| crystal | space group | system | method | formation energy [eV] |
|---|---|---|---|---|
| La2Cu3GaGe4 | P-4m2 | neutral Ga-on-Ge antisite (site 3 of 3), 30-atom cell, from the pure elements | PET-MAD-S 1.6 (machine-learned potential) | 0.07 |